Computed values

- Sr6NiIr in C2/m: r²SCAN+rVV10 formation energy from the elements -0.02 eV/atom
- YGa₀.₇₆₇Ge₀.₂₃₃ in Cmcm, chemically disordered alloy: r2SCAN formation energy from the elements -0.83 eV/atom
- Mn₀.₅Fe₀.₅Al₆ in Cmcm, chemically disordered alloy: r2SCAN formation energy from the elements -0.12 eV/atom
- Ba6Ni5O15 in R32: r²SCAN+U formation energy from the elements -1.98 eV/atom